HSE predicts that Hf on Y's site next to Zr on Y's site in cubic Y2O3 (space group Ia-3) (charge +1, spin 1/2, on the Y site with 6 O at a mean 2.28 Å and the Y site with 6 O at a mean 2.28 Å, about C1 symmetry, nucleus: O with 4 Y at 2.23 to 2.30 Å, 4.45 Å from the atom with the most spin) has an isotropic hyperfine interaction with the oxygen-17 nucleus of -10.9 MHz, a ¹⁷O dipolar hyperfine coupling T (A∥ = a_iso + 2T) of -3.11 MHz, a ¹⁷O quadrupolar coupling constant C_Q of -0.75 MHz, an asymmetry parameter of the electric-field-gradient (EFG) tensor of 0.85, a local spin population from Voronoi analysis of 0.054 electrons and a local s-channel spin population (PAW-sphere projection) of 0.001 electrons.
GGA-PBEsol gives the band of the Si-Cl stretch of Cl bonded to Si (the higher in wavenumber of 2 such; one mode per cell) on 2×1-reconstructed (100) face of silicon with one chlorine atom chemisorbed on every dimer atom (1.2 nm² cell) an average interatomic distance in the bonds that stretch of 2.062 Å.
HSE06 (relaxed in HSE06) predicts that H interstitial in amorphous Sn-Zn-O (Sn:Zn = 1:1) (155-atom sample no. 6, Fermi level at the conduction band minimum, against ½H2) (remark: a learned potential made the glass; the activation energy is too high, to judge by measurements on In-Ga-Zn oxides) has an E_form,min + E_mig (long-range), charge +1 of 0.06 eV.
B3LYP-D4/C-PCM gives the third transition state in the aqueous cleavage of the Si-O bond of Si(OH)2F-OH by HF2⁻ with NH4⁺ (3 further explicit waters, etchant at 1 mol/L, its parts already together, associative path; at this point: Si-O breaks) a silicon–oxygen separation along the bond to the leaving group of 2.344 Å and a magnitude of the imaginary vibrational frequency of 56 cm^-1.
ωB97M-V//ωB97X-D3(BJ) gives the gas-phase reaction B(CH₃)₃ + PH₃ → CH₃B(CH₃)PH₂ + CH₄ (remark: this method missed its lab check on activation energies) an enthalpy barrier at 298 K with respect to the free reactants on the singlet potential energy surface of 118.7 kJ/mol.
GGA-PBEsol gives WC (space group P6̄m2) (WC-type structure, in compression along [0001], other stresses relaxed) a true compressive stress at 12% compression of 147.9 GPa, a true compressive stress at 14% compression of 179.7 GPa, a true compressive stress at 16% compression of 211.2 GPa, a true compressive stress at 18% compression of 233.2 GPa, a true compressive stress at 19% compression of 230.1 GPa and a true compressive stress at 20% compression of 224.1 GPa.
harmonic transition-state theory on RPBE//rev-vdW-DF2 gives RuOF₄* → RuF₄* + O* on Ru(0001) precovered with 9.8 O/nm² (1.02 nm² cell) (remark: the layer rearranges into a higher form than its reference, and a lower one may exist; may be too fast, as any rise to the separated fragments isn't counted) a log10 of the forward rate coefficient in s⁻¹ at 200 °C of 6.4, a log10 of the forward rate coefficient in s⁻¹ at 300 °C of 7.5 and a log10 of the forward rate coefficient in s⁻¹ at 400 °C of 8.2.
GGA-PBEsol predicts that the band of the bend of IrH bonded to 9 Ir (the higher in wavenumber of 2 such; one mode per cell) at the reacting site after the step Pt(MeCp)Me3 → C9H15Pt* + H* (Pt(MeCp)Me3 dissociates at a C-H bond of the ring's methyl) on Ir(111) with no preadsorbed species (1.0 nm² cell) (remark: such values missed their lab check in r2SCAN+rVV10; the product may have lower forms) has a harmonic wavenumber of 441 cm^-1.